Calculations on a neutral Zr_Se center (4-fold site) in ScZr4Se8 (R-3m) (supercell size: 26 atoms, reference: pure elements) with mBEEF (remark: doubtful: it includes the strain energy of another functional's geometry) yield a formation enthalpy of 3.68 eV.
Calculations on ordered Sn0.4Si0.6 (I-4m2) with GAM yield a formation energy from the elements of 0.20 eV per atom.
Calculations on the (100) surface of Ag2CuSnSe4 (I-42m) (11.4 Å film) with r2SCAN+D3(BJ) yield an E_surf of 0.68 J m⁻².
Calculations on a film with its surfaces parallel to the (110) planes of MgTiCuIn (ca. 11 Å thick, outermost indium exchanged for tin) with DFT-PBEsol yield a WF of 4.08 eV.
With PET-OMat-S (machine-learned potential), we obtain for a P_S center in MgCu2SiS2Se2 (C2) (1/8 substitution) a ΔE_sub of 1.20 eV.
Calculations on Ru2Co8In5Ga (I4/mmm) with DFT-PBEsol yield a density ρ of 10.04 g/cc, an average nearest-neighbor distance of 2.571 Å, a unit-cell edge length a of 4.204 Å, a cell length c of 24.66 Å, a mean bond length at the Ga site for 12-fold coordination of 2.695 Å and a mean bond length at the In site for 12-fold coordination of 2.761 Å.
Calculations on a neutral Os vacancy in ThOsSi3 (I4mm) (25-atom cell, from the pure elements) with DFT-r2SCAN yield a formation enthalpy of 3.12 eV.
Calculations on Au substituting for In in zinc-blende InSb (F-43m) (1 in 16) with DFT-r2SCAN yield a unit-cell edge length a of 6.530 Å, an average distance from the impurity site to the 4 nearest atoms of 2.680 Å and a relative change in volume per atom of -1.202 %.
With DFT-r2SCAN, we obtain for the (0001) WCuAl surface (P3112) (4.2 Å thick) an average nearest-neighbor distance of 2.527 Å, a vertical distance between the film's topmost and bottommost nuclei of 2.325 Å and a smallest interatomic separation of 2.333 Å.
With DFT-r2SCAN, we obtain for Ca substituting for Sn in RuSn2 (I4/mcm) (1 in 16) a unit-cell edge length a of 6.393 Å, a cell length c of 5.833 Å, an average distance from the impurity site to the 15 nearest atoms of 3.285 Å and a relative change in volume per atom of 1.431 %.
With DFT-HSE06, we obtain for the (110) YZrCo2 surface (P4/mmm) (6.8 Å thick) a D(E) averaged from about 0.2 eV below to about 0.2 eV above EF of 0.494 states/eV per atom and a spin polarisation of the electronic states near the Fermi level of -4.34 %.
With DFT-PBEsol, we obtain for a neutral Pt_Au center in Sr2Pt3AuSi4 (P-4m2) (periodic cell with 40 atoms) a D(E) averaged from about 0.4 eV below to about 0.4 eV above EF of 0.429 states/eV per atom.